Simulation summary

Within DD-RSH-CAM, interstitial H in ZrO2 (Pca21) is found to have a shortest H–O bond length, q = +1 of 0.97 Å and a shortest H–Zr bond length, q = -1 of 1.99 Å.